Crystal, Space group, Case, Method, Remark, Calculated band gap [eV], observed
ordered In0.25Ga0.75Se0.75S0.25, "P3m1, No. 156", +1% biaxial strain parallel to (0001), HSE06@PBE, -, 1.18, -
InAl2P2As, "P3m1, No. 156", strained +2.25% in shear between [1-100] and [11-20], PBE+D3(BJ), -, 0.69, -
LaNiGa2, "Cmmm, No. 65", at 9 GPa, rev-vdW-DF2, -, 0.00, -
CdTe, -, -, GGA-PBE, -, 0.58, band gap = 1.45 eV (cubic)
ordered In0.8Ga0.2As0.4Sb0.6, "I-4m2, No. 119", -, GGA-PBE, -, 0.00, -
SiSn, P63mc, -, GGA-PBEsol, doubtful: the gap is so narrow that the bands may be crossed or inverted, 0.04, -
HfSnO4, Cm, -, GGA-PBEsol, -, 2.62, -
L12 MnNi3, Pm-3m, -, SCAN, -, 0.00, "band gap = 0 eV (ordered fcc, metallic, no gap)"